Calculated properties

| Crystal | Space group | Functional | Result |
|---|---|---|---|
| monoclinic Y2Ti2O7 (yttrium titanium oxide) | P21 | r2SCAN | magnetic moment 0.00 μB per atom |
| hexagonal LiCrS2 (lithium chromium sulfide) | P63mc | a test of r²SCAN's magnetic order (no splitting calculated) | mean altermagnetic splitting in HSE06 0.000 eV |
| orthorhombic LaBiZnO4 (lanthanum bismuth zinc oxide) | Pca21 | r²SCAN+rVV10 | volume 15.3 Å³ per atom |
| tetragonal intermetallic Sc2WMn6 | I41/amd | r2SCAN | bulk modulus 75 GPa |